{"formula": "amorphous Te₀.₆₉Sb₀.₁₆Se₀.₁₅", "xc": "r²SCAN+rVV10", "remark": "a learned potential made the glass; this method failed its lab check; its conductivities tend to be low", "Allen-Feldman thermal conductivity at 300 K [W/(m K)]": 0.149, "thermal diffusivity at 300 K [mm²/s]": 0.128}
{"formula": "amorphous Hf68Lu32 oxynitride with 50% N", "xc": "r²SCAN+rVV10", "remark": "a learned potential made the glass; this method failed its lab check; its conductivities tend to be low", "Allen-Feldman thermal conductivity at 300 K [W/(m K)]": 0.737, "thermal diffusivity at 300 K [mm²/s]": 0.317}
{"formula": "amorphous Si₀.₆P₀.₃Al₀.₁O₂.₁", "xc": "r²SCAN+rVV10", "remark": "a learned potential made the glass; this method failed its lab check; its conductivities tend to be low", "Allen-Feldman thermal conductivity at 300 K [W/(m K)]": 0.851, "thermal diffusivity at 300 K [mm²/s]": 0.501}
{"formula": "amorphous Te₀.₃₁Sb₀.₂₉Ge₀.₂Si₀.₂", "xc": "r²SCAN+rVV10", "remark": "a learned potential made the glass; this method failed its lab check; its conductivities tend to be low", "Allen-Feldman thermal conductivity at 300 K [W/(m K)]": 0.146, "thermal diffusivity at 300 K [mm²/s]": 0.115}
{"formula": "amorphous Se₀.₇₆Ge₀.₁₉Sn₀.₀₅", "xc": "r²SCAN+rVV10", "remark": "a learned potential made the glass; this method failed its lab check; its conductivities tend to be low", "Allen-Feldman thermal conductivity at 300 K [W/(m K)]": 0.135, "thermal diffusivity at 300 K [mm²/s]": 0.107}
{"formula": "amorphous Ti₀.₈₅Ba₀.₁Zr₀.₀₅Ox", "xc": "r²SCAN+rVV10", "remark": "a learned potential made the glass; this method failed its lab check; its conductivities tend to be low", "Allen-Feldman thermal conductivity at 300 K [W/(m K)]": 1.05, "thermal diffusivity at 300 K [mm²/s]": 0.413}
{"formula": "amorphous silicon oxynitride (SiO₀.₆₈₇N₀.₈₇₅)", "xc": "r²SCAN+rVV10", "remark": "a learned potential made the glass; this method failed its lab check; its conductivities tend to be low", "Allen-Feldman thermal conductivity at 300 K [W/(m K)]": 1.23, "thermal diffusivity at 300 K [mm²/s]": 0.613}
{"formula": "amorphous C (ρ = 3.4 g/cm³)", "xc": "r²SCAN+rVV10", "remark": "a learned potential made the glass; the glass is under strong stress; this method failed its lab check; its conductivities tend to be low", "Allen-Feldman thermal conductivity at 300 K [W/(m K)]": 2.78, "thermal diffusivity at 300 K [mm²/s]": 1.43}